amorphous InGaZnO4 of low density (5.53 g/cm³), In atom (bonded to 5 O; 3.96 Å from the defect) at an O vacancy holding two H (charge +2; as one H on metal and a hydroxyl; the missing O was bonded to 2 In and 2 Zn; nearest metals In at 1.9 Å, In at 2.1 Å, Zn at 2.4 Å, Zn at 3.1 Å and Ga at 3.6 Å) by r2SCAN meta-GGA (remark: not checked against measurements; a learned potential made the glass; without the cell's charged background, about 0.2 eV higher per unit of positive charge; with the core hole its sign may differ) -> initial-state contribution to the In 1s binding energy shift from the average over In atoms in the defect-free film 0.82 eV, ΔE_B(In 1s, initial state) with respect to the same site in the defect-free cell 0.04 eV
amorphous In-Ga-Zn-O (In:Ga:Zn = 2:1:1), In atom (bonded to 6 O; 3.64 Å from the defect) at an O vacancy holding one H (charge -1; as H on metal; the missing O was bonded to 1 In and 2 Ga; nearest metals Ga at 1.8 Å, In at 2.1 Å, Ga at 2.7 Å, In at 3.2 Å and Zn at 3.3 Å) by r2SCAN meta-GGA (remark: not checked against measurements; a learned potential made the glass; it may ionize in a larger cell; metals trap two of the electrons, and in HSE06 such forms are almost never as stable as charge +1; includes a lasting rearrangement of the glass; without the cell's charged background, about 0.2 eV higher per unit of positive charge; with the core hole its sign may differ) -> initial-state contribution to the In 1s binding energy shift from the average over In atoms in the defect-free film -0.31 eV, ΔE_B(In 1s, initial state) with respect to the same site in the defect-free cell -0.20 eV
amorphous ternary oxide containing indium and zinc in a mole ratio of 5 to 1, In atom (bonded to 5 O; to 6 O without the defect; 2.33 Å from the defect) at an O vacancy (charge 0; the missing O was bonded to 4 In; nearest metals In at 2.0 Å, In at 2.1 Å, In at 2.3 Å, In at 2.4 Å and In at 3.5 Å) by r2SCAN meta-GGA (remark: not checked against measurements; a learned potential made the glass; it may ionize in a larger cell; with the core hole its sign may differ) -> initial-state contribution to the In 1s binding energy shift from the average over In atoms in the defect-free film 0.15 eV, ΔE_B(In 1s, initial state) with respect to the same site in the defect-free cell 0.17 eV
amorphous In-Ga-Zn-O (In:Ga:Zn = 3:1:2), In atom (bonded to 6 O; 3.92 Å from the defect) at an O vacancy (charge 0; the missing O was bonded to 2 In, 1 Ga and 1 Zn; nearest metals In at 1.5 Å, In at 1.7 Å, Ga at 2.3 Å, Zn at 2.9 Å and Ga at 3.4 Å) by r2SCAN meta-GGA (remark: not checked against measurements; a learned potential made the glass; includes a lasting rearrangement of the glass; with the core hole its sign may differ) -> initial-state contribution to the In 1s binding energy shift from the average over In atoms in the defect-free film 0.20 eV, ΔE_B(In 1s, initial state) with respect to the same site in the defect-free cell 0.20 eV
amorphous In-Ga-Zn-O (In:Ga:Zn = 4:1:1), In atom (bonded to 6 O; 2.72 Å from the defect) at interstitial H (charge +1; as a hydroxyl; nearest metals In at 2.7 Å, Ga at 2.7 Å, In at 2.7 Å, In at 2.8 Å and In at 2.9 Å) by r2SCAN meta-GGA (remark: not checked against measurements; a learned potential made the glass; without the cell's charged background, about 0.2 eV higher per unit of positive charge; with the core hole its sign may differ) -> initial-state contribution to the In 1s binding energy shift from the average over In atoms in the defect-free film 0.52 eV, ΔE_B(In 1s, initial state) with respect to the same site in the defect-free cell 0.23 eV
amorphous In-Zn oxide (In:Zn = 1:1), In atom (bonded to 6 O; 3.91 Å from the defect) at an O vacancy (charge 0; the missing O was bonded to 2 In and 1 Zn; nearest metals In at 1.7 Å, Zn at 1.7 Å, In at 1.8 Å, Zn at 3.4 Å and Zn at 3.5 Å) by r2SCAN meta-GGA (remark: not checked against measurements; a learned potential made the glass; with the core hole its sign may differ) -> initial-state contribution to the In 1s binding energy shift from the average over In atoms in the defect-free film -0.31 eV, ΔE_B(In 1s, initial state) with respect to the same site in the defect-free cell -0.10 eV
amorphous In-Ga oxide (In:Ga = 3:1), In atom (bonded to 5 O; 3.79 Å from the defect) at interstitial H (charge +1; as a hydroxyl; nearest metals Ga at 2.4 Å, In at 2.5 Å, Ga at 2.5 Å, In at 2.6 Å and In at 3.3 Å) by r2SCAN meta-GGA (remark: not checked against measurements; a learned potential made the glass; without the cell's charged background, about 0.2 eV higher per unit of positive charge; with the core hole its sign may differ) -> initial-state contribution to the In 1s binding energy shift from the average over In atoms in the defect-free film -0.27 eV, ΔE_B(In 1s, initial state) with respect to the same site in the defect-free cell -0.01 eV
amorphous ternary oxide containing indium and gallium in a mole ratio of 1 to 1, In atom (bonded to 6 O; 3.39 Å from the defect) at interstitial H (charge +1; as a hydroxyl; nearest metals In at 2.7 Å, In at 2.7 Å, In at 2.7 Å, Ga at 3.0 Å and In at 3.3 Å) by r2SCAN meta-GGA (remark: not checked against measurements; a learned potential made the glass; without the cell's charged background, about 0.2 eV higher per unit of positive charge; with the core hole its sign may differ) -> initial-state contribution to the In 1s binding energy shift from the average over In atoms in the defect-free film -0.24 eV, ΔE_B(In 1s, initial state) with respect to the same site in the defect-free cell -0.10 eV
amorphous In-Zn oxide (In:Zn = 1:2), In atom (neighbours O at 2.06, 2.08, 2.17, 2.20 and 2.23 Å; nearest metal Zn at 2.90 Å), defect-free, quenched sample 2 by r2SCAN meta-GGA (remark: not checked against measurements; a learned potential made the glass) -> initial-state contribution to the In 1s binding energy shift from the average over In atoms in the defect-free film 0.23 eV
amorphous In-Ga-Zn-O (In:Ga:Zn = 5:1:6), In atom (bonded to 4 O; to 5 O without the defect; 2.33 Å from the defect) at an O vacancy holding one H (charge -1; as H on metal; the missing O was bonded to 1 In, 1 Ga and 1 Zn; nearest metals In at 1.7 Å, In at 2.0 Å, In at 2.3 Å, Zn at 2.3 Å and Zn at 3.7 Å) by r2SCAN meta-GGA (remark: not checked against measurements; a learned potential made the glass; the structure isn't a minimum in HSE06; metals trap two of the electrons, and in HSE06 such forms are almost never as stable as charge +1; without the cell's charged background, about 0.2 eV higher per unit of positive charge; with the core hole its sign may differ) -> initial-state contribution to the In 1s binding energy shift from the average over In atoms in the defect-free film 0.38 eV, ΔE_B(In 1s, initial state) with respect to the same site in the defect-free cell 0.03 eV
amorphous In-Ga-Zn-O (In:Ga:Zn = 2:3:1), In atom (bonded to 5 O and 1 H; to 5 O without the defect; 2.16 Å from the defect) at interstitial H (charge -1; as H on metal; nearest metals Ga at 1.6 Å, In at 2.2 Å, Ga at 3.0 Å, Zn at 3.0 Å and Ga at 3.3 Å) by r2SCAN meta-GGA (remark: not checked against measurements; a learned potential made the glass; usually not the lowest form at this charge; includes a lasting rearrangement of the glass; without the cell's charged background, about 0.2 eV higher per unit of positive charge; with the core hole its sign may differ) -> initial-state contribution to the In 1s binding energy shift from the average over In atoms in the defect-free film 0.09 eV, ΔE_B(In 1s, initial state) with respect to the same site in the defect-free cell 0.12 eV
amorphous In-Ga-Zn-O (In:Ga:Zn = 3:1:1), In atom (bonded to 5 O; 3.98 Å from the defect) at an O vacancy holding two H (charge +2; as one H on metal and a hydroxyl; the missing O was bonded to 3 In; nearest metals In at 1.8 Å, In at 2.5 Å, In at 2.7 Å, Zn at 3.3 Å and In at 3.5 Å) by r2SCAN meta-GGA (remark: not checked against measurements; a learned potential made the glass; without the cell's charged background, about 0.2 eV higher per unit of positive charge; with the core hole its sign may differ) -> initial-state contribution to the In 1s binding energy shift from the average over In atoms in the defect-free film -0.11 eV, ΔE_B(In 1s, initial state) with respect to the same site in the defect-free cell 0.07 eV
amorphous In-Ga-Zn oxide (In:Ga:Zn = 1:4:1), In atom (bonded to 6 O; 3.75 Å from the defect) at interstitial H (charge -1; as a hydroxyl; nearest metals Ga at 2.4 Å, Zn at 2.5 Å, Zn at 2.5 Å, Ga at 2.8 Å and In at 3.0 Å) by r2SCAN meta-GGA (remark: not checked against measurements; a learned potential made the glass; it may ionize in a larger cell; metals trap two of the electrons, and in HSE06 such forms are almost never as stable as charge +1; without the cell's charged background, about 0.2 eV higher per unit of positive charge; with the core hole its sign may differ) -> initial-state contribution to the In 1s binding energy shift from the average over In atoms in the defect-free film -0.14 eV, ΔE_B(In 1s, initial state) with respect to the same site in the defect-free cell -0.06 eV
amorphous In-Ga-Zn-O (In:Ga:Zn = 3:2:1), In atom (with a share of the trapped electrons; neighbours O at 2.13, 2.20, 2.22, 2.28 and 2.59 Å; nearest metal In at 2.87 Å; 2.07 Å from the defect) at an O vacancy (charge 0; the missing O was bonded to 2 In and 2 Ga; nearest metals In at 2.1 Å, In at 2.1 Å, Ga at 2.1 Å, Ga at 2.4 Å and In at 3.5 Å) by r2SCAN meta-GGA (remark: not checked against measurements; a learned potential made the glass; with the core hole its sign may differ) -> initial-state contribution to the In 1s binding energy shift from the average over In atoms in the defect-free film 0.14 eV, ΔE_B(In 1s, initial state) with respect to the same site in the defect-free cell 0.17 eV
amorphous In-Ga-Zn-O (In:Ga:Zn = 1:3:2), In atom (bonded to 5 O and 1 H; to 5 O without the defect; 1.98 Å from the defect) at an O vacancy holding one H (charge -1; as H on metal; the missing O was bonded to 2 In, 1 Ga and 1 Zn; nearest metals In at 2.0 Å, In at 2.2 Å, Ga at 2.2 Å, Zn at 2.3 Å and Ga at 3.5 Å) by r2SCAN meta-GGA (remark: not checked against measurements; a learned potential made the glass; metals trap two of the electrons, and in HSE06 such forms are almost never as stable as charge +1; without the cell's charged background, about 0.2 eV higher per unit of positive charge; with the core hole its sign may differ) -> initial-state contribution to the In 1s binding energy shift from the average over In atoms in the defect-free film 0.20 eV, ΔE_B(In 1s, initial state) with respect to the same site in the defect-free cell 0.31 eV
amorphous In-Ga-Zn-O (In:Ga:Zn = 1:1:2), In atom (bonded to 6 O; 3.51 Å from the defect) at an O vacancy (charge 0; the missing O was bonded to 2 Ga and 1 Zn; nearest metals Ga at 1.4 Å, Ga at 1.4 Å, Zn at 2.1 Å, In at 3.1 Å and Zn at 3.2 Å) by r2SCAN meta-GGA (remark: not checked against measurements; a learned potential made the glass; with the core hole its sign may differ) -> initial-state contribution to the In 1s binding energy shift from the average over In atoms in the defect-free film -0.26 eV, ΔE_B(In 1s, initial state) with respect to the same site in the defect-free cell 0.02 eV